Calculated properties

With HSE, we obtain for Mg5RhZn (space group P4/mmm) a volume per atom of 19.8 Å³/atom.